Simulation summary

With DFT (r2SCAN), we obtain for CoWP(001) [No. 62] (6.7 Å film) a work function Φ of 4.26 eV.

Calculations on a neutral interstitial Li atom in ordered Sn₀.₂₅Si₀.₂₅Ge₀.₅ [No. 156] (36-atom cell, from the pure elements) with optB86b-vdW (remark: doubtful: it includes the strain energy of another functional's geometry) yield an energy of formation of -0.21 eV.